reaction Zr(CH3NCH2)(N(CH3)2)* → Zr(N(CH3)2)* + CH3NCH2* on Si-terminated ZrSi2(021) (axes c < a < b); harmonic transition-state theory on rev-vdW-DF2 (remark: this method missed its lab check on barriers; the saddle has no imaginary mode on a rigid slab); log10 k_fwd (s⁻¹) at 200 °C: 1.1; log10 k_fwd (s⁻¹) at 300 °C: 3.2; log10 k_fwd (s⁻¹) at 400 °C: 4.7; log10 of the backward rate constant in site⁻¹ s⁻¹ at 300 °C and unit coverages: 4.2
the reaction RuF* → Ru* + F* on Ru(0001) precovered with 3.9 C per nm², 1.02 nm² cell; harmonic transition-state theory on r²SCAN+rVV10//rev-vdW-DF2 (remark: the same calculation in rev-vdW-DF2 missed its lab check on clean surfaces' barriers; the search may have missed a lower arrangement of the layer); log10 k_fwd (s⁻¹) at 200 °C: 1.1; log10 k_fwd (s⁻¹) at 300 °C: 3.1; log10 k_fwd (s⁻¹) at 400 °C: 4.5; log10 of the backward rate constant in site⁻¹ s⁻¹ at 300 °C and unit coverages: 11.2
the reaction SiH3I* → SiH2I* + H* on Cu(111); harmonic transition-state theory on optB88-vdW//rev-vdW-DF2 (remark: the same calculation in rev-vdW-DF2 missed its lab check on barriers); log10 k_fwd (s⁻¹) at 200 °C: 13.0; log10 k_fwd (s⁻¹) at 300 °C: 13.0; log10 k_fwd (s⁻¹) at 400 °C: 13.1; log10 of the backward rate constant in site⁻¹ s⁻¹ at 300 °C and unit coverages: 6.3; log₁₀ of the surface reaction probability per collision from the gas phase at 300 °C: 0.0
reaction MoO2(acac)2* + O* → MoO2(CH3C(O)CC(CH3)O)(acac)* + OH* on Mo(110), acac: acetylacetonate; harmonic transition-state theory on rev-vdW-DF2 (remark: this method missed its lab check on barriers); log10 of the forward rate constant in site⁻¹ s⁻¹ at 200 °C and unit coverages: 2.1; log10 of the forward rate constant in site⁻¹ s⁻¹ at 300 °C and unit coverages: 4.0; log10 of the forward rate constant in site⁻¹ s⁻¹ at 400 °C and unit coverages: 5.3
cyclo[CH2CH2CH2CH2CH]* → cyclo[CH2CH2CH2CHCH]* + H* on the Si-terminated (10-12) surface of NbSi2; harmonic transition-state theory on rev-vdW-DF2 (remark: this method missed its lab check on barriers); log10 k_fwd (s⁻¹) at 200 °C: 2.4; log10 k_fwd (s⁻¹) at 300 °C: 4.2; log10 k_fwd (s⁻¹) at 400 °C: 5.5; log10 of the backward rate constant in site⁻¹ s⁻¹ at 300 °C and unit coverages: 5.0
surface reaction CCHCHCHCHCO_ads → CHCHCHCHC_ads + CO_ads over Rh(111); harmonic transition-state theory on r²SCAN+rVV10//rev-vdW-DF2 (remark: the same calculation in rev-vdW-DF2 missed its lab check on barriers; the slab's lower magnetic state isn't used); log10 k_fwd (s⁻¹) at 200 °C: 5.3; log10 k_fwd (s⁻¹) at 300 °C: 6.8; log10 k_fwd (s⁻¹) at 400 °C: 7.9; log10 of the backward rate constant in site⁻¹ s⁻¹ at 300 °C and unit coverages: -0.8
reaction Ti(N(CH3)2)2(Cp)* → Ti(N(CH3)2)(Cp)* + N(CH3)2* on Al-terminated Al3Ti(110); harmonic transition-state theory on RPBE//rev-vdW-DF2; log10 k_fwd (s⁻¹) at 200 °C: 9.3; log10 k_fwd (s⁻¹) at 300 °C: 10.0; log10 k_fwd (s⁻¹) at 400 °C: 10.5; log10 of the backward rate constant in site⁻¹ s⁻¹ at 300 °C and unit coverages: 3.1
reaction Ru(chd)* → Ru(cyclo[CH2CHCHCHCHCH])* + H* on Ru/Si-terminated CsCl-type RuSi(110), chd: 1,3-cyclohexadiene; harmonic transition-state theory on r²SCAN+rVV10//rev-vdW-DF2 (remark: the same calculation in rev-vdW-DF2 missed its lab check on barriers; the barrier may be too low, as DFT didn't follow the whole path); log10 k_fwd (s⁻¹) at 200 °C: 9.9; log10 k_fwd (s⁻¹) at 300 °C: 10.5; log10 k_fwd (s⁻¹) at 400 °C: 10.9; log10 of the backward rate constant in site⁻¹ s⁻¹ at 300 °C and unit coverages: 9.6
loss of one H atom from adsorbed WH2 to the W(110) surface, leaving WH* and H*; harmonic transition-state theory on RPBE//rev-vdW-DF2; log10 k_fwd (s⁻¹) at 200 °C: 7.4; log10 k_fwd (s⁻¹) at 300 °C: 8.4; log10 k_fwd (s⁻¹) at 400 °C: 9.1; log10 of the backward rate constant in site⁻¹ s⁻¹ at 300 °C and unit coverages: 10.1
decomposition of adsorbed CH3CHCHC to adsorbed CH2CHCHC and adsorbed H on silicon-terminated TiSi(210) (indexed with b < c < a); harmonic transition-state theory on RPBE//rev-vdW-DF2; log10 k_fwd (s⁻¹) at 200 °C: 0.8; log10 k_fwd (s⁻¹) at 300 °C: 2.8; log10 k_fwd (s⁻¹) at 400 °C: 4.3; log10 of the backward rate constant in site⁻¹ s⁻¹ at 300 °C and unit coverages: 8.5
CH3CN(a) → CH2CN(a) + H(a) on TiN(100)-N/Ti; harmonic transition-state theory on RPBE//rev-vdW-DF2; log10 k_fwd (s⁻¹) at 200 °C: -0.5; log10 k_fwd (s⁻¹) at 300 °C: 1.6; log10 k_fwd (s⁻¹) at 400 °C: 3.2; log10 of the backward rate constant in site⁻¹ s⁻¹ at 300 °C and unit coverages: 4.9; log₁₀ of the surface reaction probability per collision from the gas phase at 300 °C: -12.4
cyclo[CH(SiI3)CHCHCHCH]* → cyclo[CH(SiI2)CHCHCHCH]* + I* on the Si-terminated (10-12) surface of TaSi2; harmonic transition-state theory on RPBE//rev-vdW-DF2 (remark: the reactant is unbound in this method, so this means little); log10 k_fwd (s⁻¹) at 200 °C: -0.5; log10 k_fwd (s⁻¹) at 300 °C: 1.8; log10 k_fwd (s⁻¹) at 400 °C: 3.5